Computed values

When SrGaGe3 (space group P21/m) is calculated with r2SCAN, the ΔH_f is -0.29 eV per atom. When V6W5Al (space group Cmmm) is calculated with r2SCAN, the reflectance at 450 nm is 53 %, the reflectance at 550 nm is 56 %, the reflectance at 633 nm is 59 % and the reflectance at 650 nm is 60 %. We ran r²SCAN+rVV10 shifted to the HSE06 gap on Na2NdPmTe4 (space group P2/m) and found that its RI (long-wavelength limit) is 2.66, its electronic dielectric constant is 7.06, its RI at 589 nm is 3.07, its long-wavelength Δn is 0.175, its Δn at 589 nm is 0.337 and its direct optical absorption onset E_onset at 1 μm⁻¹ is 2.65 eV. We ran r2SCAN on TiPdPt2 (space group P4/mmm) and found that its average Bader charge of Ti is 1.67 e, its average Bader charge of Pd is -0.28 e and its average Bader charge of Pt is -0.70 e. When LaSc2Al3 (space group P4/mmm) is calculated with r2SCAN, the ΔH_f is -0.43 eV per atom. We ran r²SCAN+U on Na3Ni2OsO6 (space group C2/m) and found that its ΔE_hull is 0.0 meV/atom, its ρ is 6.17 g/cm^3 and its E_form (SOC) is -1.552 eV per atom. We ran r²SCAN+rVV10 on Ba4ZrAs4 (space group P42/nmc) and found that its conduction-band effective mass is 0.76 m_e. When BaPd4P2 (space group Cmmm) is calculated with r2SCAN, the elastic modulus c11 is 148 GPa, the elastic modulus c12 is 74.1 GPa, the elastic modulus c13 is 18.6 GPa, the elastic modulus c22 is 96.3 GPa, the elastic modulus c23 is 78.9 GPa and the elastic modulus c33 is 140 GPa.